Computed values

crystal  space group  functional  average high-frequency dielectric constant  isotropically averaged refractive index n(λ → ∞)  optical anisotropy Δn (n<sub>e</sub> − n<sub>o</sub>)
Ca<sub>2</sub>LaNbO<sub>6</sub>  I4/m, No. 87  HLE16  4.586  2.142  0.066